Calculated properties

Q: What does HSE06 give for B1 SrO (uniaxial [110] strain of +1%)?
A: The calculated electronic band gap is 4.75 eV.
In experiments on unstrained SrO (Fm-3m), the band gap is 5.7 eV.

Task: estimate the HSE06 result for Ca3Mg2Al (P4/mmm).
Answer: mean density of states in a window of roughly ±0.4 eV centred on E_F 0.568 states/eV per atom

Q: What does GGA-PBEsol give for CdSb2 (I4_122) (+0.75% (110) biaxial strain)?
A: The minimum optical phonon frequency ω_min at the Γ point (imaginary modes negative) is 33.61 cm-1.

Task: estimate the HSE06 result for CuInSiS4 (I-4).
Answer: calculated electronic band gap 2.76 eV

Task: estimate the PET-OMat-S (machine-learned potential) result for Ta3Tl (P4/mmm) (at 1.5 GPa).
Answer: V/N 19.1 A^3/atom

Task: estimate the GGA-PBEsol result for AgZnSH (R-3m).
Answer: elastic constant C13 49.93 GPa, elastic constant C33 83.93 GPa, elastic constant C44 6.84 GPa, ν (Hill average) 0.439, longitudinal sound speed in the polycrystalline material 3.640 km s⁻¹ and S-wave velocity of the polycrystalline material 1.205 km s⁻¹

Q: What does vdW-DF2 give for SrHfV2O8 (C2/m) (uniaxial [001] strain of -0.75%)?
A: The V/N is 16.2 A^3/atom.

Q: What does SCAN+rVV10 give for Mo2GaC MAX phase (P6_3/mmc)?
A: The heat of formation is -0.12 eV/atom.